Relaxed structures from a DFT study of interstitial O near the interface of SiO2 on the polar faces of 4H-SiC

They can include metastable forms and reference structures, such as a clean host or a free molecule. Learned potentials proposed many of the starting structures, and made any amorphous part.

A periodic cell (C91H8O64Si120), relaxed in r2SCAN:
283
Lattice="11.0972 0 0 -0.4268 11.089 0 -0.8096 0.6209 25.9901" pbc="T T T"
C 4.07 4.631 0.422
C 3.175 7.637 0.545
C 4.938 1.647 0.624
C 0.948 5.289 0.612
C 6.172 6.87 0.624
C 10.858 0.114 0.746
C 7.97 1.038 0.722
C 1.894 2.383 0.74
C 7.061 3.872 0.704
C 8.285 9.027 0.677
C 5.317 9.854 0.712
C 2.327 10.561 0.731
C 10.018 3.05 0.759
C 9.182 6.066 0.789
C 0.191 8.29 0.78
Si 2.709 5.841 1.001
Si 3.633 2.909 1.204
Si 5.772 5.114 1.175
Si 4.894 8.124 1.212
Si 7.044 10.326 1.247
Si 6.605 2.176 1.326
Si 7.857 7.322 1.324
Si 1.909 8.815 1.31
Si 4.04 11.054 1.338
Si 1.469 0.661 1.362
Si 0.61 3.583 1.351
Si 8.747 4.315 1.366
Si -0.218 6.578 1.395
Si 9.993 9.5 1.36
Si 9.642 1.367 1.479
C 2.679 5.821 2.884
C 3.628 2.909 3.145
C 5.759 5.102 3.076
C 4.902 8.101 3.092
C 1.48 0.668 3.246
C 6.599 2.162 3.218
C 0.622 3.612 3.237
C 8.735 4.358 3.243
C 7.879 7.322 3.215
C 1.921 8.796 3.211
C 10.01 9.52 3.245
C 7.04 10.313 3.174
C 4.044 11.035 3.223
C 9.61 1.39 3.317
C -0.217 6.568 3.26
Si 4.418 6.336 3.358
Si 6.178 0.435 3.846
Si 3.196 1.184 3.844
Si 5.314 3.41 3.817
Si 2.348 4.154 3.779
Si 7.433 5.599 3.828
Si 1.52 7.049 3.811
Si 6.591 8.567 3.809
Si 3.625 9.291 3.838
Si 0.22 1.9 3.907
Si 8.304 2.635 3.878
Si 10.449 4.845 3.876
Si 9.591 7.801 3.873
Si 0.634 10.021 3.868
Si 8.735 10.751 3.886
O 3.946 6.234 4.871
C 6.178 0.426 5.746
C 5.322 3.407 5.736
C 2.35 4.15 5.734
C 7.444 5.594 5.737
C 1.506 7.056 5.747
C 6.591 8.572 5.728
C 3.197 1.18 5.753
C 0.212 1.902 5.787
C 8.305 2.634 5.764
C 10.448 4.849 5.762
C 9.591 7.806 5.763
C 3.63 9.291 5.752
C 0.637 10.027 5.768
C 8.736 10.758 5.772
C 4.486 6.359 6.167
Si 1.493 0.67 6.4
Si 9.589 1.399 6.384
Si 6.593 2.147 6.376
Si 3.617 2.911 6.382
Si 0.649 3.635 6.383
Si 8.737 4.362 6.372
Si -0.209 6.576 6.375
Si 7.868 7.33 6.36
Si 1.921 8.785 6.384
Si 10.022 9.531 6.396
Si 7.026 10.287 6.392
Si 4.046 11.029 6.387
Si 5.785 5.083 6.469
Si 2.731 5.836 6.523
Si 4.918 8.13 6.487
C 7.862 7.336 8.246
C 1.486 0.673 8.295
C 9.582 1.394 8.261
C 6.587 2.133 8.268
C 3.618 2.897 8.292
C 0.643 3.631 8.271
C 8.734 4.359 8.259
C 5.751 5.102 8.331
C -0.216 6.581 8.261
C 1.915 8.795 8.286
C 10.018 9.537 8.285
C 7.019 10.285 8.293
C 4.041 11.026 8.294
C 2.716 5.833 8.396
C 4.9 8.096 8.356
Si 9.161 6.118 8.844
Si 7.88 0.921 8.925
Si 4.885 1.66 8.949
Si 1.913 2.406 8.935
Si 10.042 3.107 8.864
Si 7.009 3.85 8.887
Si 6.176 6.839 8.938
Si 0.202 8.301 8.914
Si 8.302 9.05 8.914
Si 2.337 10.525 8.925
Si -0.658 11.268 8.915
Si 4.03 4.609 8.967
Si 1.026 5.341 8.972
Si 3.184 7.571 8.966
Si 5.319 9.808 8.97
C 10.052 3.096 10.729
C 6.995 3.842 10.732
C 9.159 6.122 10.698
C 7.882 0.924 10.842
C 1.909 2.414 10.848
C 6.171 6.834 10.829
C 0.195 8.296 10.81
C 8.298 9.048 10.815
C 2.33 10.527 10.818
C -0.665 11.277 10.812
C 4.883 1.656 10.885
C 4.04 4.61 10.868
C 1.035 5.341 10.872
C 3.193 7.575 10.865
C 5.315 9.799 10.866
Si 8.739 4.356 11.138
Si 1.475 0.678 11.428
Si 5.777 5.092 11.429
Si -0.264 6.566 11.435
Si 7.886 7.304 11.423
Si 1.895 8.805 11.448
Si 10.016 9.546 11.418
Si 9.589 1.427 11.471
Si 6.61 2.161 11.481
Si 3.602 2.902 11.528
Si 0.6 3.619 11.489
Si 2.76 5.846 11.491
Si 4.904 8.069 11.501
Si 7.027 10.285 11.469
Si 4.021 11.006 11.505
C 8.746 4.345 12.862
C 1.477 0.68 13.289
C 5.819 5.082 13.309
C -0.287 6.541 13.337
C 7.904 7.276 13.321
C 1.876 8.802 13.322
C 10.016 9.563 13.291
C 6.621 2.176 13.416
C 0.565 3.625 13.441
C 2.783 5.862 13.396
C 4.92 8.06 13.442
C 7.025 10.283 13.357
C 4.017 10.985 13.425
C 9.586 1.456 13.454
C 3.584 2.921 13.49
Si 7.64 5.442 13.837
Si 8.359 2.882 13.915
Si 10.199 4.797 13.891
Si 1.42 7.079 13.931
Si 9.597 7.823 13.886
Si 0.617 10.05 13.913
Si 6.168 0.427 13.991
Si 3.163 1.149 13.99
Si 0.226 1.875 14.02
Si 5.348 3.413 13.996
Si 4.554 6.302 13.959
Si 6.663 8.532 13.998
Si 8.731 10.783 13.959
Si 2.248 4.195 14.07
Si 3.554 9.221 14.061
C 8.722 4.409 15.186
H 1.258 7.158 15.377
O 9.54 7.962 15.518
O 6.042 0.416 15.606
O 2.957 1.029 15.622
O 5.503 3.621 15.63
O 4.786 6.164 15.59
O 6.989 8.575 15.632
O 0.667 10.216 15.561
O 8.736 10.533 15.594
O 0.429 1.663 15.683
O 1.992 4.476 15.686
O 3.319 8.945 15.677
Si 1.531 0.548 16.249
Si 8.486 9.023 16.165
H 8.7 4.449 16.272
Si 5.178 4.912 16.556
H 10.401 1.751 17.101
Si 2.39 5.129 17.122
O 2.432 6.746 17.125
Si 3.074 8.241 17.134
Si 6.216 0.743 17.163
O 7.444 1.781 17.306
O 3.871 4.569 17.445
O 6.268 5.277 17.686
O 8.747 8.974 17.734
O 4.883 1.456 17.765
O 4.541 8.169 17.796
O 1.224 11.507 17.85
O 6.076 10.405 17.891
O 10.009 1.529 17.959
O 2.091 9.105 18.089
O 1.478 4.566 18.333
Si 8.597 2.154 18.378
O 8.712 3.775 18.513
O 8.938 6.483 18.699
Si 5.569 9.061 18.65
Si 8.38 7.986 18.956
Si 1.469 10.323 18.957
O 6.769 8.062 19.067
Si 4.548 2.21 19.163
O 2.983 2.59 19.284
Si 5.878 5.034 19.282
O 5.478 3.479 19.444
Si 8.697 5.075 19.482
O 0.045 10.01 19.642
Si 1.867 3.686 19.652
O 8.138 1.452 19.764
H 4.832 5.932 19.76
O 4.825 9.542 19.987
O 0.517 2.974 20.198
O 7.23 5.224 20.154
O 2.483 10.663 20.196
O 4.953 1.153 20.309
O 9.037 8.576 20.296
O 9.807 4.866 20.63
Si 4.04 10.754 20.684
Si 10.078 9.695 20.814
O 2.417 4.647 20.865
Si 8.652 1.168 21.263
Si -0.527 3.594 21.286
O 9.239 10.991 21.296
O 9.5 2.479 21.717
O 1.016 6.692 21.729
O -0.235 9.041 22.072
O 7.337 0.931 22.195
Si 1.63 5.248 22.154
O 4.516 10.65 22.231
O 0.396 4.213 22.489
Si 0.165 7.635 22.734
Si 5.621 11.515 23.058
O 9.915 6.812 23.16
O 2.53 5.516 23.471
O 5.221 1.556 23.828
O 1.132 7.905 24.014
O 8.763 4.454 24.062
O 4.133 3.697 24.159
O 5.088 6 24.241
O 3.939 8.196 24.204
O 6.691 8.261 24.214
O 9.769 2.044 24.299
O 2.373 10.13 24.268
O 8.722 10.383 24.313
O 6.176 10.658 24.295
O 0.002 11.256 24.311
O 2.622 1.6 24.351
Si 9.524 5.874 24.413
Si 3.696 5.171 24.542
Si 4.079 2.215 24.728
Si 5.332 7.525 24.745
Si 2.439 8.576 24.697
Si 7.331 9.671 24.809
Si 1.502 11.329 24.876
Si 9.637 11.638 24.871
Si 8.788 3.124 25.023
O -0.165 5.614 25.202
O 7.452 2.125 25.312
O 8.513 6.765 25.325
H 1.001 3.012 25.635
H 6.316 4.439 25.603
H 4.487 10.545 25.613
H -0.639 8.871 25.674

A periodic cell (C91H8O64Si120), relaxed in r2SCAN:
283
Lattice="11.0972 0 0 -0.4268 11.089 0 -0.8096 0.6209 25.9901" pbc="T T T"
C 4.066 4.632 0.474
C 3.174 7.611 0.537
C 4.937 1.655 0.575
C 6.176 6.844 0.633
C 10.853 0.103 0.735
C 7.963 1.036 0.719
C 1.888 2.379 0.737
C 0.97 5.296 0.707
C 0.12 8.261 0.668
C 8.266 9.023 0.672
C 5.308 9.814 0.71
C 2.312 10.561 0.664
C 10.014 3.046 0.769
C 7.036 3.885 0.759
C 9.176 6.052 0.796
Si 2.756 5.852 1.131
Si 3.628 2.899 1.205
Si 4.898 8.064 1.224
Si 1.828 8.793 1.151
Si 7.03 10.317 1.244
Si 4.04 11.066 1.244
Si 1.466 0.65 1.342
Si 6.596 2.172 1.321
Si 5.741 5.126 1.266
Si 7.853 7.314 1.327
Si 9.974 9.489 1.34
Si 0.607 3.574 1.367
Si 8.738 4.309 1.381
Si -0.234 6.579 1.403
Si 9.637 1.357 1.478
C 1.821 8.774 2.987
C 3.625 2.891 3.143
C 2.754 5.846 3.102
C 4.898 8.058 3.106
C 4.049 11.056 3.115
C 1.479 0.653 3.235
C 6.592 2.146 3.216
C 0.624 3.603 3.248
C 5.728 5.116 3.175
C 7.868 7.316 3.215
C 9.998 9.512 3.231
C 7.032 10.307 3.173
C 9.608 1.38 3.315
C 8.736 4.349 3.253
C -0.226 6.569 3.263
Si 3.562 9.295 3.405
Si 6.163 0.418 3.833
Si 3.197 1.157 3.829
Si 5.311 3.388 3.827
Si 2.347 4.125 3.806
Si 7.438 5.591 3.842
Si 4.447 6.355 3.798
Si 1.498 7.093 3.805
Si 6.581 8.571 3.813
Si 0.636 9.997 3.837
Si 0.221 1.884 3.907
Si 8.301 2.625 3.879
Si 10.449 4.841 3.879
Si 9.579 7.8 3.873
Si 8.73 10.742 3.883
O 3.102 9.213 4.922
C 6.168 0.419 5.745
C 5.319 3.385 5.735
C 2.353 4.128 5.726
C 7.447 5.593 5.739
C 4.461 6.365 5.721
C 1.502 7.096 5.74
C 6.59 8.559 5.729
C 3.206 1.154 5.753
C 0.214 1.889 5.786
C 8.306 2.629 5.763
C 10.452 4.85 5.763
C 9.588 7.803 5.762
C 0.636 10.007 5.771
C 8.729 10.748 5.771
C 3.646 9.317 6.215
Si 1.494 0.65 6.398
Si 9.588 1.39 6.383
Si 6.594 2.143 6.375
Si 3.62 2.891 6.383
Si 0.649 3.625 6.377
Si 8.736 4.36 6.37
Si 5.734 5.116 6.36
Si 2.765 5.858 6.376
Si -0.207 6.582 6.372
Si 7.872 7.323 6.363
Si 10.018 9.525 6.401
Si 7.016 10.275 6.392
Si 4.941 8.032 6.482
Si 1.883 8.788 6.524
Si 4.071 11.088 6.513
C 7.864 7.33 8.248
C 1.485 0.664 8.298
C 9.582 1.389 8.261
C 6.584 2.129 8.267
C 3.618 2.888 8.293
C 0.649 3.627 8.261
C 8.734 4.356 8.252
C 5.73 5.114 8.253
C 2.761 5.849 8.286
C -0.214 6.581 8.258
C 10.007 9.531 8.295
C 7.012 10.28 8.294
C 4.909 8.049 8.355
C 1.86 8.783 8.395
C 4.048 11.052 8.383
Si 6.997 3.858 8.848
Si 9.165 6.111 8.84
Si 7.877 0.919 8.925
Si 1.913 2.4 8.933
Si 10.043 3.106 8.858
Si 4.034 4.613 8.928
Si 1.054 5.348 8.921
Si 6.18 6.819 8.938
Si 8.294 9.046 8.918
Si -0.662 11.262 8.92
Si 4.891 1.675 8.991
Si 3.182 7.563 8.965
Si 0.169 8.292 8.963
Si 5.319 9.788 8.971
Si 2.325 10.523 8.965
C 10.052 3.095 10.724
C 6.986 3.848 10.704
C 9.162 6.117 10.694
C 7.878 0.923 10.842
C 1.909 2.409 10.846
C 4.038 4.613 10.843
C 1.051 5.345 10.838
C 6.175 6.822 10.828
C 0.174 8.29 10.844
C 8.291 9.045 10.819
C 2.324 10.527 10.847
C -0.668 11.272 10.818
C 4.884 1.664 10.91
C 3.192 7.566 10.866
C 5.312 9.785 10.868
Si 8.733 4.353 11.126
Si 1.47 0.678 11.439
Si 5.773 5.088 11.421
Si -0.263 6.556 11.433
Si 7.886 7.298 11.422
Si 10.005 9.544 11.433
Si 9.588 1.426 11.471
Si 6.611 2.167 11.481
Si 3.599 2.908 11.528
Si 0.604 3.622 11.474
Si 2.763 5.843 11.485
Si 4.904 8.057 11.501
Si 1.888 8.798 11.456
Si 7.022 10.281 11.471
Si 4.021 11.003 11.514
C 8.738 4.338 12.851
C 1.474 0.68 13.296
C 5.814 5.077 13.302
C -0.288 6.53 13.336
C 7.903 7.271 13.32
C 1.874 8.796 13.33
C 10.011 9.563 13.302
C 6.622 2.176 13.415
C 0.564 3.626 13.431
C 2.781 5.857 13.392
C 4.919 8.054 13.442
C 7.022 10.281 13.36
C 4.018 10.982 13.432
C 9.584 1.454 13.454
C 3.58 2.923 13.491
Si 7.637 5.436 13.83
Si 8.356 2.879 13.912
Si 10.194 4.791 13.883
Si 1.419 7.071 13.932
Si 9.596 7.817 13.887
Si 0.615 10.048 13.92
Si 6.168 0.426 13.993
Si 3.162 1.149 13.992
Si 0.224 1.877 14.019
Si 5.346 3.41 13.995
Si 4.553 6.296 13.956
Si 6.662 8.528 13.998
Si 8.728 10.783 13.964
Si 2.244 4.194 14.071
Si 3.554 9.217 14.063
C 8.719 4.404 15.178
H 1.257 7.143 15.379
O 9.539 7.956 15.519
O 6.051 0.421 15.608
O 2.957 1.033 15.624
O 5.506 3.619 15.629
O 4.786 6.159 15.587
O 6.988 8.57 15.632
O 0.667 10.219 15.567
O 8.731 10.531 15.599
O 0.429 1.669 15.682
O 1.987 4.477 15.688
O 3.322 8.944 15.68
Si 8.485 9.019 16.165
Si 1.53 0.553 16.25
H 8.7 4.445 16.264
Si 5.18 4.909 16.554
H 10.405 1.763 17.101
Si 2.392 5.129 17.125
O 2.436 6.746 17.126
Si 3.076 8.241 17.136
Si 6.218 0.748 17.166
O 7.446 1.787 17.314
O 3.872 4.565 17.441
O 6.27 5.278 17.683
O 8.746 8.973 17.734
O 4.884 1.462 17.762
O 4.543 8.17 17.799
O 6.074 10.409 17.897
O 1.225 11.512 17.851
O 10.014 1.538 17.957
O 2.093 9.107 18.089
O 1.487 4.573 18.346
Si 8.602 2.161 18.381
O 8.718 3.782 18.517
O 8.942 6.487 18.707
Si 5.569 9.064 18.654
Si 8.379 7.989 18.959
Si 1.471 10.326 18.956
O 6.768 8.063 19.069
Si 4.552 2.214 19.162
O 2.988 2.594 19.292
Si 5.88 5.037 19.281
O 5.483 3.482 19.443
Si 8.7 5.08 19.489
O 0.047 10.008 19.639
Si 1.876 3.693 19.665
O 8.149 1.459 19.768
H 4.832 5.934 19.757
O 4.825 9.542 19.992
O 0.524 2.985 20.21
O 7.231 5.228 20.155
O 2.484 10.669 20.195
O 4.961 1.153 20.303
O 9.031 8.587 20.297
O 9.807 4.872 20.641
Si 4.041 10.759 20.683
Si 10.08 9.698 20.813
O 2.432 4.646 20.884
Si 8.664 1.173 21.266
Si -0.521 3.604 21.298
O 9.254 11 21.299
O 9.507 2.485 21.725
O 1.022 6.693 21.715
O -0.237 9.037 22.068
O 7.348 0.926 22.193
Si 1.639 5.257 22.165
O 4.511 10.662 22.232
O 0.404 4.223 22.501
Si 0.178 7.636 22.726
Si 5.623 11.528 23.05
O 9.949 6.803 23.189
O 2.517 5.554 23.494
O 5.241 1.601 23.794
O 1.148 7.908 23.996
O 4.076 3.716 24.143
O 8.83 4.454 24.076
O 3.964 8.19 24.202
O 6.694 8.254 24.223
O 2.633 1.584 24.284
O 9.768 2.039 24.301
O 5.085 5.982 24.26
O 2.382 10.11 24.26
O 8.704 10.384 24.302
O 6.158 10.662 24.292
O -0.009 11.249 24.265
Si 9.577 5.875 24.453
Si 3.675 5.188 24.57
Si 4.073 2.227 24.685
Si 2.459 8.551 24.686
Si 5.343 7.505 24.757
Si 7.315 9.675 24.806
Si 1.498 11.325 24.817
Si 9.635 11.628 24.855
Si 8.798 3.122 25.031
O 7.449 2.136 25.311
O -0.105 5.672 25.266
O 8.512 6.734 25.335
H 0.994 3.015 25.631
H -0.835 8.799 25.577
H 4.501 10.451 25.607
H 6.264 4.497 25.654

A periodic cell (C91H8O64Si120), relaxed in r2SCAN:
283
Lattice="11.0972 0 0 -0.4268 11.089 0 -0.8096 0.6209 25.9901" pbc="T T T"
C 4.053 4.601 0.475
C 4.926 1.605 0.629
C 3.162 7.594 0.621
C 7.956 0.999 0.719
C 1.878 2.35 0.743
C 7.041 3.843 0.723
C 0.955 5.267 0.69
C 6.148 6.832 0.691
C 8.27 8.995 0.695
C 10.845 0.081 0.752
C 10.005 3.016 0.763
C 9.173 6.036 0.802
C 0.181 8.262 0.8
C 5.294 9.775 0.795
C 2.313 10.531 0.751
Si 2.73 5.813 1.127
Si 3.618 2.869 1.214
Si 5.748 5.077 1.237
Si 6.596 2.138 1.32
Si 7.843 7.291 1.347
Si 4.863 8.043 1.346
Si 1.895 8.791 1.344
Si 7.026 10.284 1.269
Si 1.453 0.632 1.37
Si 0.593 3.546 1.36
Si 8.732 4.283 1.367
Si -0.233 6.554 1.417
Si 9.977 9.471 1.37
Si 4.029 11.016 1.355
Si 9.625 1.332 1.479
C 3.611 2.87 3.144
C 5.749 5.037 3.118
C 2.713 5.792 3.059
C 6.599 2.112 3.209
C 0.596 3.572 3.237
C 8.729 4.326 3.242
C 7.862 7.293 3.236
C 1.908 8.783 3.238
C 7.023 10.273 3.193
C 4.033 11.015 3.233
C 1.461 0.642 3.253
C 9.591 1.356 3.315
C -0.23 6.545 3.271
C 4.856 8.009 3.258
C 9.994 9.495 3.253
Si 4.432 6.209 3.707
Si 3.177 1.16 3.848
Si 5.312 3.336 3.812
Si 2.31 4.083 3.801
Si 7.43 5.56 3.833
Si 1.494 7.041 3.831
Si 6.573 8.537 3.848
Si 6.17 0.403 3.854
Si 0.195 1.865 3.909
Si 8.295 2.606 3.876
Si 10.437 4.817 3.875
Si 9.575 7.778 3.881
Si 3.607 9.298 3.889
Si 0.614 10.001 3.878
Si 8.718 10.723 3.892
C 4.401 5.891 5.541
C 5.322 3.302 5.719
C 2.258 4.052 5.713
C 7.448 5.577 5.732
C 1.501 7.05 5.724
C 6.181 0.411 5.755
C 3.157 1.21 5.751
C 0.174 1.865 5.786
C 8.299 2.622 5.761
C 10.438 4.835 5.756
C 9.578 7.794 5.765
C 6.601 8.581 5.755
C 3.588 9.471 5.781
C 0.619 10.015 5.772
C 8.73 10.747 5.776
O 4.116 7.128 6.171
Si 5.774 4.995 6.346
Si 2.717 5.743 6.348
Si 1.472 0.661 6.399
Si 9.574 1.385 6.386
Si 6.6 2.115 6.376
Si 3.589 2.904 6.372
Si 0.602 3.587 6.374
Si 8.735 4.353 6.366
Si -0.212 6.567 6.357
Si 7.859 7.313 6.37
Si 1.924 8.798 6.384
Si 10.013 9.52 6.398
Si 7.042 10.302 6.408
Si 4.019 11.132 6.403
Si 4.936 8.446 6.533
C 8.737 4.371 8.247
C 5.728 5.143 8.23
C -0.202 6.591 8.239
C 7.872 7.348 8.242
C 1.484 0.681 8.291
C 9.584 1.406 8.261
C 6.589 2.151 8.265
C 3.615 2.91 8.279
C 0.642 3.634 8.256
C 2.773 5.849 8.259
C 1.92 8.812 8.277
C 10.019 9.545 8.284
C 7.03 10.315 8.305
C 4.044 11.072 8.308
C 4.926 8.183 8.369
Si 7 3.885 8.843
Si 9.174 6.128 8.829
Si 7.888 0.949 8.932
Si 1.914 2.417 8.924
Si 10.044 3.121 8.858
Si 4.037 4.63 8.911
Si 1.065 5.357 8.904
Si 6.174 6.871 8.892
Si 3.205 7.591 8.911
Si 0.21 8.312 8.901
Si 8.306 9.066 8.915
Si 2.342 10.544 8.921
Si -0.657 11.279 8.913
Si 4.886 1.693 8.954
Si 5.332 9.87 9.002
C 10.056 3.116 10.72
C 6.991 3.875 10.695
C 9.17 6.14 10.68
C 7.887 0.95 10.843
C 1.915 2.429 10.834
C 4.046 4.633 10.825
C 1.061 5.362 10.819
C 6.172 6.854 10.793
C 3.201 7.589 10.824
C 0.202 8.315 10.795
C 8.301 9.068 10.811
C 2.337 10.546 10.813
C -0.661 11.294 10.808
C 4.886 1.683 10.883
C 5.322 9.834 10.882
Si 8.739 4.377 11.115
Si 1.48 0.696 11.421
Si 5.776 5.117 11.401
Si -0.248 6.581 11.403
Si 7.889 7.32 11.401
Si 1.905 8.819 11.427
Si 10.022 9.562 11.409
Si 9.596 1.448 11.468
Si 6.612 2.192 11.468
Si 3.605 2.929 11.51
Si 0.611 3.643 11.462
Si 2.772 5.867 11.46
Si 4.908 8.088 11.477
Si 7.036 10.311 11.474
Si 4.024 11.035 11.509
C 8.743 4.36 12.84
C 1.483 0.7 13.28
C 5.82 5.103 13.284
C -0.278 6.555 13.308
C 7.907 7.293 13.299
C 1.885 8.818 13.303
C 10.024 9.58 13.281
C 9.592 1.474 13.448
C 6.626 2.2 13.402
C 0.571 3.647 13.419
C 2.789 5.881 13.369
C 4.926 8.078 13.423
C 7.033 10.304 13.358
C 4.021 11.008 13.425
C 3.587 2.945 13.475
Si 7.642 5.46 13.816
Si 8.362 2.902 13.901
Si 10.202 4.815 13.865
Si 4.558 6.321 13.939
Si 1.427 7.094 13.907
Si 9.604 7.836 13.863
Si 0.626 10.067 13.9
Si 6.174 0.451 13.985
Si 3.166 1.174 13.984
Si 0.232 1.897 14.009
Si 5.352 3.435 13.979
Si 6.67 8.548 13.984
Si 3.561 9.238 14.049
Si 8.741 10.799 13.956
Si 2.252 4.218 14.053
C 8.727 4.43 15.166
H 1.265 7.168 15.354
O 9.548 7.965 15.496
O 0.68 10.234 15.548
O 6.054 0.449 15.599
O 2.958 1.058 15.617
O 5.511 3.643 15.612
O 4.79 6.181 15.571
O 6.998 8.582 15.618
O 8.75 10.539 15.589
O 0.431 1.681 15.672
O 1.994 4.499 15.67
O 3.327 8.959 15.665
Si 1.533 0.567 16.241
Si 8.497 9.026 16.152
H 8.709 4.471 16.252
Si 5.183 4.931 16.539
H 10.394 1.761 17.108
Si 2.394 5.145 17.11
O 2.436 6.762 17.111
Si 3.078 8.257 17.123
Si 6.218 0.757 17.161
O 7.441 1.798 17.324
O 3.875 4.583 17.426
O 6.272 5.295 17.671
O 8.761 8.97 17.72
O 1.646 0.429 17.843
O 4.88 1.456 17.766
O 4.543 8.184 17.791
O 6.085 10.413 17.875
O 10.006 1.53 17.965
O 2.092 9.119 18.077
O 1.49 4.585 18.33
Si 8.598 2.158 18.395
O 8.718 3.779 18.528
Si 5.578 9.073 18.641
O 8.946 6.487 18.705
Si 8.389 7.993 18.95
Si 1.473 10.335 18.952
O 6.777 8.073 19.054
Si 4.55 2.221 19.161
O 2.986 2.606 19.284
Si 5.878 5.048 19.267
O 5.483 3.491 19.424
Si 8.698 5.083 19.492
Si 1.871 3.705 19.652
H 4.828 5.942 19.742
O 0.06 10.016 19.657
O 8.145 1.45 19.781
O 4.843 9.563 19.98
O 7.224 5.239 20.148
O 0.517 2.997 20.194
O 2.497 10.677 20.182
O 4.959 1.172 20.313
O 9.043 8.588 20.289
O 9.798 4.875 20.649
Si 4.051 10.769 20.68
Si 10.088 9.694 20.825
O 2.423 4.657 20.873
Si 8.66 1.165 21.281
Si -0.525 3.602 21.293
O 9.252 10.991 21.314
O 9.508 2.479 21.725
O 1.034 6.699 21.751
O -0.238 9.027 22.086
O 7.347 0.919 22.218
Si 1.639 5.25 22.17
O 4.515 10.655 22.229
O 0.403 4.215 22.496
Si 0.174 7.631 22.761
Si 5.62 11.507 23.073
O 9.94 6.787 23.191
O 2.526 5.515 23.496
O 5.22 1.557 23.833
O 8.809 4.431 24.081
O 1.121 7.897 24.056
O 4.081 3.674 24.193
O 9.773 2.006 24.303
O 5.077 5.963 24.302
O 3.922 8.15 24.259
O 6.666 8.224 24.268
O 2.385 10.089 24.328
O 8.699 10.35 24.326
O 6.149 10.629 24.31
O -0.006 11.201 24.328
O 2.612 1.553 24.354
Si 9.562 5.853 24.45
Si 3.67 5.153 24.587
Si 4.061 2.183 24.737
Si 5.311 7.489 24.811
Si 2.431 8.535 24.763
Si 7.307 9.645 24.832
Si 1.493 11.289 24.898
Si 9.627 11.598 24.878
Si 8.794 3.089 25.027
O 7.456 2.084 25.308
O -0.122 5.625 25.256
O 8.526 6.739 25.341
H 0.986 2.977 25.638
H 6.285 4.431 25.62
H -0.639 8.845 25.695
H 4.45 10.389 25.692
